Calculated properties

PBEsol run on Ag2Te2Se [#12] finished: incompressibility = 62 GPa
PBEsol run on NaGeP [#156] finished: incompressibility = 42 GPa
LDA run on ZrPtPb [F-43m] finished: incompressibility = 145 GPa
r²SCAN run on GaZn2Sr [#166] finished: incompressibility = 47 GPa
SevenNet-0 (machine-learned potential) run on Lu4N3 [#139] finished: incompressibility = 148 GPa
HSE06 run on Ga2BaSe2Te2 [#66] finished: incompressibility = 25 GPa
HSE06 run on HfIrCuIn [F-43m] finished: incompressibility = 170 GPa
PBEsol run on Al3GaN3P [#38] finished: incompressibility = 149 GPa